Computed values

| Crystal | System | Theory | Remark | Angle between the chain axis and the surface normal [degrees] |
|---|---|---|---|---|
| pristine (111) facet of Pt | ordered monolayer of the phosphonic acid C10H6F17O3P (R-PO(OH)2 → RPO3H* + ½ H2, R = 1H,1H,2H,2H-perfluorodecyl), packing density 3 molecules/nm², 1 per supercell | rev-vdW-DF2 | this kind of calculation missed its lab check; such tilts were far too large | 47 |
| bare tetragonal SrTiO3(001), TiO2-ended | ordered monolayer of the alcohol C8H18O (R-OH → RO* + H*, R = octyl, H* on a surface anion), packing density 3.3 molecules/nm², 1 per supercell | rev-vdW-DF2 | this kind of calculation missed its lab check; such tilts were far too large | 56 |